Calculated properties

Mg4Ni2TiO8 (I4/mmm) | DFT-HSE06 | calculated band gap 4.8 eV
hexagonal perovskite RbMgH3 | DFT-HSE06 | calculated min. direct gap 4.03 eV
Ca3FeO4 (R-3m) | DFT-HSE06 | calculated band gap 3.2 eV
YSc6NCl12 (R-3) | r²SCAN+rVV10 | ΔHf -2.3 eV atom⁻¹
CsCrF3 (I4/mcm) | DFT-HSE06 | FM-state bandgap (HSE06) 3.70 eV
Mg(CN)2 (P-43m) | DFT-PBE | calculated band gap 6.3 eV
Al2CrMoO6 (R3) | DFT-HSE06 | calculated min. direct gap 3.94 eV | density 5.21 g/cm^3
Tl3VO4 (I-42m) | DFT-HSE06 | calculated min. direct gap 1.57 eV
Lu2ZrO4(SeO4) (I-4) | PBEsol, harmonic | PBEsol frequency of the lowest zone-center optical mode (imaginary given as negative) 117 cm-1 | highest zone-centre vibrational frequency in PBEsol neglecting LO–TO splitting 771 cm-1 | PBEsol-calculated frequency of the lowest-lying cell-doubling phonon (negative for an unstable mode) 63 cm-1 | largest imaginary phonon frequency from PBEsol (shown as negative, 0 if none) 0 cm-1 | highest phonon frequency calculated with PBEsol 815 cm-1 | ⟨ωph⟩ from PBEsol 361 cm-1
LiFeVO4 (Cmcm) | r²SCAN+U | ΔHf -2.2 eV atom⁻¹
TlAlSi2Te6 (P312) | HSEsol | calculated min. direct gap 0.40 eV | density 5.80 g/cm^3 | energy relative to competing phases 56 meV per atom
K2MnCl4 (I4/mmm) | r²SCAN+U | maximum on-site magnetic moment 4.45 Bohr magnetons | volume magnetization μ0M 0.00 T | ferromagnetic stabilization energy relative to the lowest competing magnetic order -34 meV per magnetic atom
In4SnTeBr4 (Imm2) | HSEsol | ΔHf -0.6 eV atom⁻¹
Ba4LaBiSe4 (P4/nmm) | DFT-PBE | volume 37 Å³ per atom
LaIrZn2 (Cmcm) | DFT-r2SCAN | net spin moment 0.0 μ_B/atom
CoIrGe2 (P21/m), no spin | DFT-r2SCAN | density 11.48 g/cm^3 | crystal binding energy relative to isolated atoms 5.09 eV atom⁻¹ | D(EF) 0.576 per eV per atom
Pd3TeO6 (P-3m1) | HSE06+D3 | ΔHf -0.5 eV atom⁻¹
Fe5Sc3O12 (P1) | DFT-r2SCAN | net spin moment 0.8 μ_B/atom
CaTi2O5 (Cmcm) | DFT-r2SCAN | density 3.56 g/cm^3 | energy relative to competing phases 68 meV per atom | crystal binding energy relative to isolated atoms 6.54 eV atom⁻¹
Ti2SnGeO6 (R3) | r²SCAN+rVV10 | modulus of rigidity (G) 29.2 GPa | Young's modulus 72.7 GPa
BeSiN2 (P-3m1) | r²SCAN+rVV10 | density 3.10 g/cm^3 | crystal binding energy relative to isolated atoms 5.83 eV atom⁻¹; vs experimental value: BeSiN2 (wurtzite, P63mc): density = 3.24 g/cm³ (X-ray density)
Na3Cr4O8 (R3m) | DFT-PBE | volume 11 Å³ per atom
KNbCl6 (C2/c) | r²SCAN+rVV10 | volume 26 Å³ per atom
L12 Fe3Pt (Pm-3m) | DFT-r2SCAN | calculated band gap 0.0 eV
LiCr2F6 (P1) | DFT-r2SCAN | maximum on-site magnetic moment 3.07 Bohr magnetons | volume magnetization μ0M 0.78 T | ferromagnetic stabilization energy relative to the lowest competing magnetic order 3 meV per magnetic atom
Pt2ZrAl (Fm-3m) | DFT-r2SCAN | ΔHf -1.1 eV atom⁻¹
TmBiPo3 (R3m) | optB86b-vdW (remark: 4f levels left out) | calculated isolated monolayer bandgap 0.65 eV
α-MnAs (P63/mmc) | DFT-r2SCAN | density 6.20 g/cm^3 | energy relative to competing phases -72 meV per atom | crystal binding energy relative to isolated atoms 3.50 eV atom⁻¹ | D(EF) 0.40 per eV per atom; vs experimental value: density = 6.18 g/cm³
MgNi2 (P63/mmc), double counting: fixed, kelvin: 600 | PBEsol+DMFT at 600 K with a fixed double counting | magnetic-ion share of the DMFT DOS at the gap edge where that share is smaller (0 if gapless or if a wide band sets the gap) 0.0 %
URh2Sn (I4/mmm) | DFT-r2SCAN | density 12.47 g/cm^3 | energy relative to competing phases 107 meV per atom | crystal binding energy relative to isolated atoms 5.47 eV atom⁻¹ | D(EF) 1.06 per eV per atom
cubic perovskite SrCrO3 (Pm-3m) | DFT-PBEsol | density 5.77 g/cm^3 | D(EF) 0.45 per eV per atom
bismuthinite (Bi2S3) (Pnma) | DFT-PBEsol | calculated min. direct gap 1.27 eV; vs experimental value: Bi2S3 (Pnma): smallest direct gap = 1.7 eV (electrodeposited film)